Simulation summary

Si-site P complexed with H in the vicinity of the interface between SiO2 and basal-plane 4H-SiC, interface 1 (SiO2 on the silicon face, (0001), of 4H-SiC), 0.8 Å into the 4H-SiC
functional: r2SCAN meta-GGA
remark: one site in one model; the same calculation in HSE06 missed its lab check
Et − Ev (+2/+1), 4H-SiC: 0.42 eV